Calculated properties

formula, symmetry, system, method, remark, result
LuAlB2O6, R-3, "Zn substituting for Al, 1 in 4", r2SCAN meta-GGA, -, energy of substitution 6.5 eV
Sc6Au5Ga, Cmmm, "(010) surface, 14.3 Å film", HISS, doubtful: it includes the strain energy of another functional's geometry, surface energy γ 1.2 J/m2
Al3Ir, #136, "Fe-for-Ir substitution, 1 in 8", SevenNet-l3i5+D3(BJ) (machine-learned potential), -, energy of substitution 0.6 eV
Ca2Au3InGa4, P-4m2, "neutral Ca interstitial, 30-atom cell, from the pure elements", DFT (PBEsol), -, energy of formation 1.1 eV
RuHfPb2O6, #87, -, MACE-MPA-0 (machine-learned potential), -, volume 13 Å3/atom
Y2TiMnGa2B, Cm, -, r2SCAN meta-GGA, -, mean Mn NN distance 2.016 Å; mean Ti NN distance 2.110 Å
Cu2SrAsSb, #129, -, r2SCAN+SOC, -, electronic density of states near the Fermi level (within about 0.2 eV) 0.364 states/eV per atom
Cu3AgTi2, #156, "Zn-for-Ag substitution, 1 in 9", optPBE-vdW, -, electronic density of states near the Fermi level (within about 0.4 eV) 0.743 states/eV per atom
RhIrFe6Ti8, #139, -, PBEsol+DMFT, -, calculated Eg 0.0 eV
AtCl3, #36, -, optB88-vdW, -, volume 31 Å3/atom
AlFe2, #164, -, OFR2, -, magnetic moment 1.4 μ_B/atom
DyRbO2, #166, -, MS-B86bl, -, magnetic moment 1.2 μ_B/atom
AuAsTe4, C2/m, "neutral Te interstitial, 36-atom cell", HSE06 hybrid DFT, -, electronic density of states near the Fermi level (within about 0.4 eV) 0.427 states/eV per atom
CsCl-type ZnEr, -, "(110) surface plane, 9.9 Å film", DFT (PBEsol), "doubtful: the run may have ended in a false, metastable or unconverged electronic or spin state", electronic density of states near the Fermi level (within about 0.2 eV) 3.645 states/eV per atom
Sn3Ge3Si, #8, "neutral antisite Ge on the Si sublattice (site 1 of 2), 42-atom cell, from the pure elements", r2SCAN meta-GGA, -, energy of formation -0.2 eV
Zn4Sb3PI4, #8, -, HSE06+D3(BJ), -, photon energy at which the absorption coefficient reaches 10 μm⁻¹ 2.567 eV; 589 nm reflectivity 26.50 %; refractive index at a wavelength of 589 nm 3.121; k (589 nm) 0.054; refractive index at a wavelength of 193 nm 1.492; k (193 nm) 2.103
In5RhSc, #123, "neutral Rh vacancy, 28-atom cell", r2SCAN meta-GGA, -, mean radial displacement of the defect's first coordination shell (positive outward) -0.066 Å; maximum host-atom displacement 0.067 Å
NbRbFr2Te4, #121, "(100) surface plane, 13.8 Å film", DFT (PBEsol), "doubtful: the cells may differ in a second way, such as a distortion that only some of them made, so their differences needn't come from the stated change", surface energy γ 0.1 J/m2
Cu2GeSeTe2, #44, "(100) surface plane, 6.4 Å film", r2SCAN meta-GGA, doubtful, electronic density of states near the Fermi level (within about 0.2 eV) 0.241 states/eV per atom
MgLa3Al2, P-3m1, "(11-20) surface, 8.0 Å film", r2SCAN+D4, -, electronic density of states near the Fermi level (within about 0.2 eV) 0.959 states/eV per atom
ZnPt2Si2, #12, -, DFT (PBEsol), -, lattice constant a 5.441 Å; length of lattice vector b 6.825 Å; cell parameter along the c axis 4.508 Å; crystallographic density Dx 10.70 g/cm^3; ⟨dNN⟩ 2.450 Å; cell angle beta (conventional cell) 108.4 °
Fe7Si, #139, "(100) surface plane, 7.9 Å film", HSE06 hybrid DFT, doubtful: it includes the strain energy of another functional's geometry, surface energy γ 2.0 J/m2
SrZn2AlSi, I4mm, "neutral Sr vacancy, 25-atom cell, from the pure elements", DFT-LDA, doubtful: it includes the strain energy of another functional's geometry, energy of formation 3.5 eV
RbCsAu4P2, F222, -, r2SCAN meta-GGA, -, volume 33 Å3/atom
FeY2C2, #12, -, HSE06 hybrid DFT, -, electronic density of states near the Fermi level (within about 0.2 eV) 0.284 states/eV per atom; spin polarization near the Fermi level -33.82 %; max. atomic spin moment ms 2.146 Bohr magnetons
BiSc4Te2Se, #139, -, r2SCAN meta-GGA, -, enthalpy of formation -1.3 eV/atom
Ti3IrO, I4/mcm, "In substituting for Ir, 1 in 8", r2SCAN meta-GGA, -, electronic density of states near the Fermi level (within about 0.4 eV) 0.803 states/eV per atom
Sn2Se3Te, Pm, "sheet, 1 layer", optB88-vdW, doubtful, VBM depth below vacuum 5.7 eV
BiK2Rb, #187, "Ba-for-K substitution (next to 3 Bi and 6 K), 1 in 12", AM05, doubtful, energy of substitution -0.3 eV
ZrTaIr2, P4/mmm, "Ru substituting for Ir, 1 in 16", r2SCAN meta-GGA, -, electronic density of states near the Fermi level (within about 0.4 eV) 0.658 states/eV per atom
BaMg6Ga4, P-6m2, "neutral Ga vacancy (8-fold site), 33-atom cell, from the pure elements", SCAN+rVV10, doubtful: it includes the strain energy of another functional's geometry, energy of formation 1.2 eV
TaLaGe, #129, "(100) surface plane, 10.1 Å film", HSEsol, -, electronic density of states near the Fermi level (within about 0.2 eV) 0.690 states/eV per atom